{"formula": "amorphous ternary oxide containing indium and zinc in a mole ratio of 1 to 3", "case": "O atom (bonded to 1 In and 3 Zn; 3.14 Å from the defect) at an O vacancy with one H 2.4 Å away (charge -1; as H on metal; the missing O was bonded to 1 In and 3 Zn; the metals nearest to the vacant site are In at 1.7 Å, Zn at 1.8 Å, Zn at 2.0 Å, Zn at 2.3 Å and In at 3.3 Å)", "xc": "DFT-r2SCAN", "remark": "such values missed their lab check; a learned potential made the glass; it may ionize in a larger cell; metals trap two of the electrons, and in HSE06 such forms are almost never as stable as charge +1", "¹⁷O quadrupole coupling C_Q (eQV_zz/h) [MHz]": -2.28, "EFG asymmetry parameter η": 0.66}
{"formula": "amorphous ternary oxide containing indium and gallium in a mole ratio of 3 to 1", "case": "In atom (with a share of the trapped electrons; neighbours O at 2.13, 2.17, 2.18 and 2.25 Å; nearest metal In at 3.07 Å; 1.74 Å from the defect) at an O vacancy (charge 0; the missing O was bonded to 4 In; nearest metals In at 1.7 Å, In at 2.2 Å, In at 2.4 Å, In at 2.8 Å and In at 3.3 Å)", "xc": "LAK ΔSCF on r²SCAN geometries", "remark": "not checked against measurements; a learned potential made the glass; it may ionize in a larger cell", "indium 3d core-level binding energy minus its mean value in the film without defects [eV]": -0.50}